Computed values

| Formula | Symmetry | Case | Theory | Remark | Result | experiment |
|---|---|---|---|---|---|---|
| thortveitite-type indium disilicate | - | -1.6% uniaxial strain along [001] | r2SCAN meta-GGA | doubtful | hole conductivity effective mass (directional harmonic mean) 2.220 m0 | - |
| ordered Si₀.₅Sn₀.₅ | I4̄, No. 82 | +0.8% biaxial strain in the (001) plane | r2SCAN meta-GGA | - | hole conductivity effective mass (directional harmonic mean) 0.120 m0; ΔE vs. the undeformed cell 1.195 meV/atom; mean in-plane stress σ∥ (positive = tensile) 0.889 GPa | - |
| Li2TlAsS4 | I-42m | - | TASK | doubtful | hole conductivity effective mass (directional harmonic mean) 0.601 m0 | - |
| PbS | P63mc | +2% biaxial strain in the (0001) plane, other dimensions held | r2SCAN+rVV10 | - | hole conductivity effective mass (directional harmonic mean) 0.600 m0; ΔE vs. the undeformed cell 5.414 meV/atom; mean in-plane stress σ∥ (positive = tensile) 1.461 GPa | unstrained PbS (Fm-3m): hole mass 0.1 m_e |